Calculations on Sc3PdNi2(101) (space group P4/mmm) (t_film = 12.0 Å) with PET-OMat-S (machine-learned potential) yield an E_surf of 1.5 J/m². Calculations on BaMgPdAl(11-20) (space group R3m) (t_film = 8.9 Å) with MACE-MPA-0 (machine-learned potential) yield an E_surf of 0.6 J/m². With r2SCAN, we obtain for Ti6In2O(111) (space group Fm-3m) (t_film = 19.1 Å) an E_surf of 2.1 J/m². Calculations on ScTiNi(001) (space group Pnma) (t_film = 7.3 Å) with HSE06 (remark: doubtful: it includes the strain energy of another functional's geometry) yield an E_surf of 2.0 J/m².